Computed values

Calculations on intermetallic PtCd (001) in Pmma, orthorhombic with DFT (r2SCAN) yield a specific surface energy of 1.04 J m-2.
With DFT (r2SCAN), we obtain for CaO2 in I4/mcm an E_form of -2.04 eV/atom. Experimentally, CaO2 (tetragonal, I4/mmm) has a formation enthalpy of -659 kJ/mol.
With DFT (r2SCAN), we obtain for MnSiTe3 in C2/m an atomic volume of 29.7 Å^3/atom.
Calculations on LaGeSe3 in P21/c, monoclinic with the study of doping limits (r2SCAN+rVV10, against HSE06's band edges) yield a lowest Fermi level attainable by p-type doping, referenced to the VBM of 0.15 eV.
With DFT (r2SCAN), we obtain for a H interstitial defect in Cr4ZrN5 (chromium zirconium nitride) in I4/m, tetragonal a binding energy (BE) of one additional H atom of -2.27 eV, a partial atomic volume of a single added H atom of 5.5 Å³ and a change in total magnetic moment of the cell on adding one H atom of 0.26 μB.
Calculations on Bi2MoO5Cl2 in P2/c with r2SCAN+rVV10 yield a calculated lowest direct bandgap of 2.51 eV and a calculated band gap in the presence of spin-orbit coupling of 2.41 eV.
With DFT (r2SCAN), we obtain for the (11-1) surface of LiGdAg3Ir3(SO4)8 in C2 (remark: may be polar) a specific surface energy of 0.64 J m-2.
With DFT (r2SCAN), we obtain for Y2Ge5 (yttrium germanide) in Immm, orthorhombic a bulk modulus K of 80 GPa.
With DD-RSH-CAM with spin-orbit coupling, we obtain for BeSiAs2 in P-4m2, tetragonal a calculated smallest vertical gap relative to the band gap Eg, both from DD-RSH-CAM of 0.33 eV.
With r2SCAN+rVV10, we obtain for CeThO4 (cerium thorium oxide) in P-3m1, trigonal a D_calc of 8.67 g/cm3 and an atomization energy per atom of 7.62 eV/atom.
With r2SCAN+U, we obtain for V11SrAs8O35 in P4, tetragonal a calculated band gap in the presence of spin-orbit coupling of 2.49 eV.
With the study of a defect (r2SCAN, against HSE06's band edges, with one trapped carrier's self-interaction removed), we obtain for Li substituting for Zn in ilmenite-type ZnGeO3 in R-3, rhombohedral a ΔEf of the defect at midgap under optimal growth conditions for its formation of 0.74 eV.
Calculations on MnHfO4(AsO4) in P21/m with r2SCAN+rVV10 yield an atomic volume of 16.4 Å^3/atom.
Calculations on F substituting for O in NaAlO2 (sodium aluminum oxide) in I-42d, tetragonal with the study of a defect in HSE06 (on r2SCAN's structures) yield an EA − E_VBM of the defect (HSE06) of 5.82 eV.
Calculations on the (213) facet of Sr5Ge3 (strontium germanide) in I4/mcm, tetragonal with DFT (r2SCAN) yield a specific surface energy of 0.66 J m-2.
Calculations on Al2Zn3Ba3KSi18 in P23, cubic with DFT (r2SCAN) yield an elastic shear modulus of 35 GPa and an elastic modulus of 91 GPa.